Computed values

AsNaSr in F-43m, no. 216 | DFT-PBEsol (remark: doubtful) | directionally averaged hole effective mass (harmonic mean) 1.114 mₑ
Br4I2IrLiRb2 in C2/m, no. 12 | vdW-DF2 (remark: doubtful) | directionally averaged hole effective mass (harmonic mean) 2.342 mₑ